{"formula": "LiAgAl₂Se₄", "sg": "I4̄", "xc": "HISS", "remark": "without LO-TO splitting", "ω_max(Γ) [cm-1]": 379}